{"formula": "orthorhombic Co2Lu2Mn", "sg": "Immm", "xc": "HISS", "magnetic moment [μB per atom]": 1.4}
{"formula": "monoclinic Au4Cr", "sg": "C2/m", "case": "(001) in-plane biaxial strain of +3%", "xc": "HISS", "magnetic moment [μB per atom]": 0.0}
{"formula": "hexagonal GdIr3Pt2", "sg": "P6/mmm", "xc": "DFT-PBEsol", "magnetic moment [μB per atom]": 1.1}
{"formula": "double perovskite Ba2HoO6Sb", "case": "(001) in-plane biaxial strain of -4.5%", "xc": "DFT-HSE06", "remark": "not the ground state", "magnetic moment [μB per atom]": 0.4}